According to RPBE//rev-vdW-DF2, the (10-15) surface plane of Ru [P63/mmc] (outer planes as cut: Ru/Ru/Ru/Ru at depths of 0.0/0.7/0.8/1.5 Å) (remark: not checked against measurements) has a workfunction of 4.4 eV. As measured, Ru (hcp, P63/mmc) has a work function of 4.8 eV (polycrystal).